monoclinic As1 Rh1 Zr2 [No. 11] / r²SCAN / average Bader volume of Zr 14.6 Å^3 / average Bader volume of Rh 23.3 Å^3 / average Bader volume of As 22.9 Å^3
Ba2Ir2In3Sn [Cm] / r²SCAN / average Bader volume of Ba 27.5 Å^3 / average Bader volume of Ir 27.3 Å^3 / average Bader volume of In 25.3 Å^3 / average Bader volume of Sn 26.5 Å^3
monoclinic Cr1 In2 Se6 Zr2 [No. 12] / r2SCAN+rVV10 / average Bader volume of In 27.2 Å^3 / average Bader volume of Cr 12.0 Å^3 / average Bader volume of Zr 13.6 Å^3 / average Bader volume of Se 31.2 Å^3
tetragonal Rh5 Zn2 Zr1 [No. 139] / r²SCAN / average Bader volume of Zr 11.7 Å^3 / average Bader volume of Rh 16.3 Å^3 / average Bader volume of Zn 10.7 Å^3
monoclinic Ba3 Rh1 Sn3 [No. 12] / r²SCAN / average Bader volume of Ba 31.0 Å^3 / average Bader volume of Rh 28.0 Å^3 / average Bader volume of Sn 39.5 Å^3
tetragonal Bi2 Sn1 Te1 [No. 129] / r2SCAN+rVV10 / average Bader volume of Sn 26.7 Å^3 / average Bader volume of Bi 33.6 Å^3 / average Bader volume of Te 38.8 Å^3
monoclinic Li1 Pa1 S4 U2 [No. 10] / r²SCAN / average Bader volume of Li 3.8 Å^3 / average Bader volume of Pa 20.7 Å^3 / average Bader volume of U 21.4 Å^3 / average Bader volume of S 25.3 Å^3
orthorhombic Co1 Ge4 Pd1 Y2 [No. 38] / r²SCAN / average Bader volume of Y 16.0 Å^3 / average Bader volume of Co 14.3 Å^3 / average Bader volume of Pd 20.5 Å^3 / average Bader volume of Ge 20.2 Å^3
rhombohedral Au1 Ca3 Pd8 [No. 160] / r²SCAN / average Bader volume of Ca 13.1 Å^3 / average Bader volume of Pd 19.5 Å^3 / average Bader volume of Au 23.1 Å^3
La2MnAu3Ge4 [P-4m2] / r²SCAN / average Bader volume of La 22.5 Å^3 / average Bader volume of Mn 14.7 Å^3 / average Bader volume of Au 24.1 Å^3 / average Bader volume of Ge 19.1 Å^3
monoclinic Cu5 Mn1 Ni6 [No. 10] / r²SCAN / average Bader volume of Mn 10.2 Å^3 / average Bader volume of Ni 11.3 Å^3 / average Bader volume of Cu 11.0 Å^3
tetragonal YNbO4 / r²SCAN / average Bader volume of Y 11.8 Å^3 / average Bader volume of Nb 9.8 Å^3 / average Bader volume of O 13.2 Å^3
Ni2Pd5Au2 [P-1] / r²SCAN / average Bader volume of Ni 11.2 Å^3 / average Bader volume of Pd 15.2 Å^3 / average Bader volume of Au 17.3 Å^3
hexagonal Ba1 Nb4 O11 [No. 182] / r²SCAN / average Bader volume of Ba 22.6 Å^3 / average Bader volume of Nb 9.1 Å^3 / average Bader volume of O 13.6 Å^3
triclinic C6H12Ga4O18P6 [No. 2] / r2SCAN+rVV10 / average Bader volume of Ga 8.2 Å^3 / average Bader volume of H 6.2 Å^3 / average Bader volume of C 10.4 Å^3 / average Bader volume of P 3.4 Å^3 / average Bader volume of O 16.4 Å^3
monoclinic B2 Cl8 Sr1 [No. 15] / r2SCAN+rVV10 / average Bader volume of Sr 18.5 Å^3 / average Bader volume of B 2.5 Å^3 / average Bader volume of Cl 30.6 Å^3